First-principles data

monoclinic Ag3AuF6 (space group P21/c, no. 14) | r2SCAN | volume: 15.0 Å³/atom